DFT-PBE gives monoclinic CoPd3Si4 (Pm) a total DOS at the Fermi energy of 0.250 states/eV per atom.
DFT-PBE gives cubic perovskite BaRuO3 (Pm-3m) a total DOS at the Fermi energy of 0.420 states/eV per atom, an electron spin polarization in an energy window around EF of -6.30 % and a largest atomic spin magnetic moment of 1.478 Bohr magnetons.
DFT-PBE predicts that orthorhombic Ti2TaNbSi2Ge2 (Pmm2) (+1% biaxial strain in the (010) plane) has a total DOS at the Fermi energy of 0.500 states/eV per atom, a strain energy of 3.278 meV per atom and a mean in-plane stress (negative in compression) of 3.327 GPa.
optB88-vdW gives hexagonal RhSn (P63/mmc) (on the lattice of PtSn) a total DOS at the Fermi energy of 0.504 states/eV per atom and a Fermi-surface average of vF of 6.200 10⁵ m/s.
WC predicts that cubic NiS (Fm-3m) (+1% biaxial strain in the (001) plane) has a total DOS at the Fermi energy of 0.662 states/eV per atom and a Fermi-surface average of vF of 6.867 10⁵ m/s.
PBE+D3(BJ) gives CuBiO2 (P4mm) a total DOS at the Fermi energy of 0.190 states/eV per atom, a Fermi-surface average of vF of 5.191 10⁵ m/s, a Hill-averaged shear modulus GH of 21.63 GPa, a VRH Young's modulus of 58.77 GPa, a C11 of 137.7 GPa and a C12 of 95.58 GPa.
DFT-PBEsol predicts that tetragonal Cs2AuAsCl6 (P4/mmm) (on the lattice of Cs2AuSbCl6) (remark: doubtful: the k-mesh, or the interpolation on it, may be too coarse) has a total DOS at the Fermi energy of 0.140 states/eV per atom.
rVV10 gives hexagonal MoReTe4 (P-6m2) (at 1.5 GPa) (remark: doubtful: the k-mesh, or the interpolation on it, may be too coarse) a total DOS at the Fermi energy of 0.653 states/eV per atom and an electron spin polarization in an energy window around EF of 32.55 %.
DFT-PBEsol predicts that tetragonal SrHfBi2Sb4 (P4/mmm) (at 3 GPa) (remark: doubtful: the k-mesh, or the interpolation on it, may be too coarse) has a total DOS at the Fermi energy of 0.742 states/eV per atom.
DFT (LDA) predicts that hexagonal AsVSe4 (P-6m2) (remark: doubtful) has a total DOS at the Fermi energy of 0.485 states/eV per atom.
DFT-r2SCAN predicts that TlBPAs (R3m) (on the lattice of InBPAs) has a total DOS at the Fermi energy of 0.076 states/eV per atom.
LAK gives orthorhombic WMn (Cmmm) (+3.38% shear strain between [100] and [001]) a total DOS at the Fermi energy of 0.782 states/eV per atom, a Fermi-surface average of vF of 4.627 10⁵ m/s, an electron spin polarization in an energy window around EF of -15.37 % and a largest atomic spin magnetic moment of 2.953 Bohr magnetons.